First-principles data

| Formula | System | Theory | Remark | Result |
|---|---|---|---|---|
| BAs (F-43m) with 6.25% of the As atoms replaced by S (2.3×10²¹ cm⁻³) | without spin-orbit coupling, periodic arrangement of neutral dopant atoms, undoped bulk r2SCAN cell dimensions | r2SCAN | not checked against measurements | energy shift of the top of the valence band on doping, with the cores of the host atoms lined up -0.166 eV; fraction of spectral weight preserved at the valence band edge 97 %; sulfur character of the valence band edge 2.3 %; change in CBM energy due to doping, with the host atom cores as reference -0.163 eV; Bloch spectral weight of the CB edge 96 %; percentage contribution of sulfur to the conduction band minimum (CBM) 7.4 % |
| AlP (F-43m) with 6.25% of the P atoms replaced by S (1.5×10²¹ cm⁻³) | without spin-orbit coupling, periodic arrangement of neutral dopant atoms, undoped bulk r2SCAN cell dimensions | r2SCAN | not checked against measurements | energy shift of the top of the valence band on doping, with the cores of the host atoms lined up -0.110 eV; fraction of spectral weight preserved at the valence band edge 95 %; sulfur character of the valence band edge 1.7 %; change in CBM energy due to doping, with the host atom cores as reference -0.063 eV; Bloch spectral weight of the CB edge 99 %; percentage contribution of sulfur to the conduction band minimum (CBM) 3.7 % |
| BN in the cubic F-43m structure with 1.56% of the N atoms replaced by Ge (1.3×10²¹ cm⁻³) | periodic dopant array, charge state q = 0, cell fixed to the undoped r2SCAN lattice, local symmetry 3m, no SOC | TASK on r2SCAN geometries | not checked against measurements; another form is close in energy, and other methods may prefer it | energy shift of the top of the valence band on doping, with the cores of the host atoms lined up -0.174 eV; fraction of spectral weight preserved at the valence band edge 84 %; germanium character of the valence band edge 1.4 %; VBM exchange splitting ΔEex (minority − majority) 0.024 eV; change in CBM energy due to doping, with the host atom cores as reference 0.009 eV; Bloch spectral weight of the CB edge 98 % |
| F_O-doped Zn2SnO4 (P4122) at 6.25% site fraction, 3.1×10²¹ F/cm³ | ordered neutral dopants, site coordinated by 3 Zn + 1 Sn, undoped-host r2SCAN lattice, point symmetry 1, no SOC | HSE06 on r2SCAN geometries | not checked against measurements; another form is close in energy, and other methods may prefer it | energy shift of the top of the valence band on doping, with the cores of the host atoms lined up -0.035 eV; fraction of spectral weight preserved at the valence band edge 82 %; fluorine character of the valence band edge 0.0 %; change in CBM energy due to doping, with the host atom cores as reference -0.492 eV; Bloch spectral weight of the CB edge 98 %; percentage contribution of fluorine to the conduction band minimum (CBM) 1.7 % |
| InAs (F-43m) with F on 3.12% of the As sites (5.6×10²⁰ cm⁻³) | periodic array of neutral dopants, at the undoped r2SCAN+rVV10 lattice, site symmetry mm2, no spin-orbit coupling | TASK on r2SCAN geometries | not checked against measurements | energy shift of the top of the valence band on doping, with the cores of the host atoms lined up -0.071 eV; fraction of spectral weight preserved at the valence band edge 88 %; fluorine character of the valence band edge 0.2 %; change in CBM energy due to doping, with the host atom cores as reference 0.257 eV; Bloch spectral weight of the CB edge 79 %; percentage contribution of fluorine to the conduction band minimum (CBM) 0.3 % |
| oxygen-doped 2H-MoS2 (P63/mmc) at a doping level of 3.7×10²⁰ atoms/cm³ (1% S-site substitution) | layered bulk crystal, periodic neutral dopants, pristine r2SCAN+rVV10 cell, no SOC | LAK on r2SCAN+rVV10 geometries | not checked against measurements | energy shift of the top of the valence band on doping, with the cores of the host atoms lined up 0.011 eV; fraction of spectral weight preserved at the valence band edge 99 %; oxygen character of the valence band edge 0.5 %; change in CBM energy due to doping, with the host atom cores as reference 0.013 eV; Bloch spectral weight of the CB edge 98 %; percentage contribution of oxygen to the conduction band minimum (CBM) 0.2 % |
| heavily doped InAs (F-43m) with 1.56% substitution of In by Ga ([Ga] = 2.8×10²⁰ cm⁻³) | neutral dopants in a periodic supercell, lattice constants fixed at the undoped r2SCAN+rVV10 values, without SOC | LAK on r2SCAN geometries | not checked against measurements | energy shift of the top of the valence band on doping, with the cores of the host atoms lined up -0.003 eV; fraction of spectral weight preserved at the valence band edge 100 %; gallium character of the valence band edge 0.3 %; change in CBM energy due to doping, with the host atom cores as reference -0.018 eV; Bloch spectral weight of the CB edge 100 %; percentage contribution of gallium to the conduction band minimum (CBM) 1.1 % |
| heavily doped InSb (F-43m) with 3.12% substitution of Sb by C ([C] = 4.5×10²⁰ cm⁻³) | neutral dopants in a periodic supercell, lattice constants fixed at the undoped r2SCAN+rVV10 values, without SOC | TASK on r2SCAN geometries | not checked against measurements | energy shift of the top of the valence band on doping, with the cores of the host atoms lined up 0.012 eV; fraction of spectral weight preserved at the valence band edge 96 %; carbon character of the valence band edge 1.2 %; change in CBM energy due to doping, with the host atom cores as reference -0.239 eV; Bloch spectral weight of the CB edge 85 %; percentage contribution of carbon to the conduction band minimum (CBM) 3.4 % |